DFT results

Within MS-PBEl, monoclinic Bi4SOSe2Cl4 in #8 (ε = +4.5% along [001], all other strain components zero) is found to have a theoretical lowest direct bandgap of 1.881 eV.
tetragonal Cd3SnSe4 in #121 ([100] axis strained uniaxially by +2%) was studied in HSE, where its theoretical lowest direct bandgap equals 2.146 eV, its E(ε) − E(0) equals 0.758 meV atom⁻¹ and its uniaxial stress (tension positive) equals 0.404 GPa.
Within r²SCAN, RbMg4P3 in P4/mmm is found to have a theoretical lowest direct bandgap of 1.931 eV.
Within GGA-PBEsol, Li2O in Pnma (-1% uniaxial strain along [010]) is found to have a theoretical lowest direct bandgap of 5.754 eV.